Calculated properties

Calculations on Ga4SnO8 (C2/m, monoclinic) with strained cells' levels (r2SCAN, without spin-orbit coupling) yield an electron DP constant of 7.4 eV. With AMSET without the carriers' screening of phonons (r2SCAN's bands fitted to HSE06's, with spin-orbit coupling), we obtain for HgZnSnTe4 (P-421m, tetragonal) (temperature: 600, bands: hse06, carriers: electrons, doping: 19) an AMSET-calculated electron mobility μ_e at 600 K of 35 cm²/Vs, a second-best-axis μ_n at 600 K computed with AMSET of 45 cm²/Vs, a POP share of the total electron scattering rate at 600 K (pure crystal) of 96 %, an intrinsic electron–polar-phonon scattering rate at 600 K of 109.4 per ps, an electron mobility at n = 10¹⁹ cm⁻³ and 600 K (AMSET) of 31 cm²/Vs and an electrical conductivity at an electron concentration of 10¹⁹ cm⁻³ and 600 K (AMSET) of 49 S/cm.